Simulation summary

gaseous OsH3⁻, triplet, anion of: osmium trihydride by ωB97X-D3(BJ) (remark: a ground state's spin is unsure) → zero-point energy 0.408 eV
gaseous PtCp(OH)⁻, doublet, rearranged, anion of: (cyclopentadienyl)(hydroxo)platinum by ωB97X-D3(BJ) → zero-point energy 2.575 eV
gaseous ZrF(OH)3⁺, doublet, cation of: fluorotrihydroxozirconium by ωB97X-D3(BJ) → zero-point energy 1.090 eV, lowest harmonic wavenumber 99 cm-1, highest harmonic wavenumber 3910 cm-1
gaseous WOCl4(OMe2)⁺, doublet, cation of: tetrachloro(dimethyl ether)oxotungsten by ωB97X-D3(BJ) → zero-point energy 2.513 eV